{"formula": "CaYNi2", "sg": "R3m, rhombohedral", "xc": "r2SCAN+rVV10", "exfoliation energy [meV/Å²]": 75.4, "exfoliation energy [meV/atom]": 253, "layer states at Fermi level [per eV per atom]": 0.70, "layer step in vacuum level [eV]": 0.12, "layer net moment [μB per formula unit]": 0.95}
{"formula": "TlAcI", "sg": "P-3m1", "xc": "r2SCAN+rVV10", "exfoliation energy [meV/Å²]": 11.6, "exfoliation energy [meV/atom]": 39, "layer ionisation energy [eV]": 4.04}
{"formula": "SiAsS", "sg": "P-1, triclinic", "xc": "r2SCAN+rVV10", "exfoliation energy [meV/Å²]": 15.5, "exfoliation energy [meV/atom]": 66, "layer ionisation energy [eV]": 5.81, "layer electron affinity [eV]": 3.74}
{"formula": "CrNbSe4S", "sg": "P21/m, monoclinic", "xc": "r2SCAN+rVV10", "exfoliation energy [meV/Å²]": 26.0, "exfoliation energy [meV/atom]": 66, "layer states at Fermi level [per eV per atom]": 0.22, "layer band overlap [eV]": 0.41, "layer work function [eV]": 5.00}
{"formula": "ZrGe2F8", "sg": "C2/m, monoclinic", "xc": "r2SCAN+rVV10", "exfoliation energy [meV/Å²]": 14.3, "exfoliation energy [meV/atom]": 44, "layer ionisation energy [eV]": 7.30, "layer electron affinity [eV]": 2.31}
{"formula": "HfTaSe4", "sg": "C2/m, monoclinic", "xc": "r2SCAN+rVV10", "exfoliation energy [meV/Å²]": 21.4, "exfoliation energy [meV/atom]": 81, "exfoliation energy from a better stacking [meV/Å²]": 21.6, "layer states at Fermi level [per eV per atom]": 0.33, "layer work function [eV]": 4.95}
{"formula": "MnSeS", "sg": "R3m, rhombohedral", "xc": "r2SCAN+rVV10", "exfoliation energy [meV/Å²]": 20.0, "exfoliation energy [meV/atom]": 68, "exfoliation energy from a better stacking [meV/Å²]": 20.2, "layer step in vacuum level [eV]": 0.58}
{"formula": "Ba3ZnIn", "sg": "Cmcm, orthorhombic", "xc": "r2SCAN+rVV10", "exfoliation energy [meV/Å²]": 37.1, "exfoliation energy [meV/atom]": 131, "layer states at Fermi level [per eV per atom]": 0.65, "layer work function [eV]": 2.47, "layer thickness between outermost nuclei [Å]": 7.98}
{"formula": "Sn2TeS3", "sg": "C2/m", "xc": "r2SCAN+rVV10", "exfoliation energy [meV/Å²]": 16.3, "exfoliation energy [meV/atom]": 67, "layer ionisation energy [eV]": 6.21}
{"formula": "UAs2O6", "sg": "C2/m", "xc": "r2SCAN+rVV10", "exfoliation energy [meV/Å²]": 31.0, "exfoliation energy [meV/atom]": 88, "layer ionisation energy [eV]": 7.05}
{"formula": "GaRhCl6", "sg": "C2, monoclinic", "xc": "r2SCAN+rVV10", "exfoliation energy [meV/Å²]": 13.3, "exfoliation energy [meV/atom]": 52, "layer ionisation energy [eV]": 7.29, "layer electron affinity [eV]": 4.84}
{"formula": "ZrGeTeSe3", "sg": "Cmc21, orthorhombic", "xc": "r2SCAN+rVV10", "exfoliation energy [meV/Å²]": 25.7, "exfoliation energy [meV/atom]": 85, "layer ionisation energy [eV]": 5.01}
{"formula": "C22H22CoN4O6", "sg": "P-1", "xc": "r2SCAN+rVV10", "exfoliation energy [meV/Å²]": 15.7, "exfoliation energy [meV/atom]": 33, "layer ionisation energy [eV]": 4.57, "layer electron affinity [eV]": 3.27, "layer net moment [μB per formula unit]": 3}
{"formula": "Ca3MgBr8", "sg": "R-3m", "xc": "r2SCAN+rVV10", "exfoliation energy [meV/Å²]": 10.2, "exfoliation energy [meV/atom]": 50, "layer ionisation energy [eV]": 7.91, "layer electron affinity [eV]": 2.77, "layer thickness between outermost nuclei [Å]": 3.20}
{"formula": "C6H6NNaO3S", "sg": "P21/c, monoclinic", "xc": "r2SCAN+rVV10", "exfoliation energy [meV/Å²]": 10.0, "exfoliation energy [meV/atom]": 8, "layer ionisation energy [eV]": 4.95, "layer electron affinity [eV]": 1.32}
{"formula": "CuAsS2", "sg": "Pnma, orthorhombic", "xc": "r2SCAN+rVV10", "exfoliation energy [meV/Å²]": 35.7, "exfoliation energy [meV/atom]": 95, "layer ionisation energy [eV]": 4.65, "layer electron affinity [eV]": 4.25, "layer thickness between outermost nuclei [Å]": 5.01}
{"formula": "Sn3Ge2Te6", "sg": "R-3m", "xc": "r2SCAN+rVV10", "exfoliation energy [meV/Å²]": 23.6, "exfoliation energy [meV/atom]": 33, "layer states at Fermi level [per eV per atom]": 0.51, "layer work function [eV]": 5.14, "layer thickness between outermost nuclei [Å]": 18.44}
{"formula": "SnSe5", "sg": "C2/m, monoclinic", "xc": "r2SCAN+rVV10", "exfoliation energy [meV/Å²]": 19.0, "exfoliation energy [meV/atom]": 78, "layer ionisation energy [eV]": 6.07}
{"formula": "NbTeSeI2", "sg": "C2/m, monoclinic", "xc": "r2SCAN+rVV10", "exfoliation energy [meV/Å²]": 15.6, "exfoliation energy [meV/atom]": 69, "layer ionisation energy [eV]": 5.13}
{"formula": "Hg2PBr", "sg": "Pmma, orthorhombic", "xc": "r2SCAN+rVV10", "exfoliation energy [meV/Å²]": 87.5, "exfoliation energy [meV/atom]": 356, "exfoliation energy without relaxing the layer [meV/Å²]": 110.8, "layer ionisation energy [eV]": 6.74}
{"formula": "Hf2TiSe6", "sg": "C2/m, monoclinic", "xc": "r2SCAN+rVV10", "exfoliation energy [meV/Å²]": 17.2, "exfoliation energy [meV/atom]": 68, "exfoliation energy from a better stacking [meV/Å²]": 19.6}
{"formula": "LaGdO2I2", "sg": "P4mm, tetragonal", "xc": "r2SCAN+rVV10", "exfoliation energy [meV/Å²]": 16.3, "exfoliation energy [meV/atom]": 45, "layer step in vacuum level [eV]": 0.27, "layer thickness between outermost nuclei [Å]": 6.11}
{"formula": "FeBAs2O6", "sg": "C2/c, monoclinic", "xc": "r2SCAN+U+rVV10", "exfoliation energy [meV/Å²]": 16.1, "exfoliation energy [meV/atom]": 32, "exfoliation energy without relaxing the layer [meV/Å²]": 20.6, "layer ionisation energy [eV]": 6.03}
{"formula": "MgV2O2F8", "sg": "C2/m, monoclinic", "xc": "r2SCAN+rVV10", "exfoliation energy [meV/Å²]": 10.2, "exfoliation energy [meV/atom]": 21, "layer ionisation energy [eV]": 10.23, "layer electron affinity [eV]": 6.40, "layer thickness between outermost nuclei [Å]": 6.04}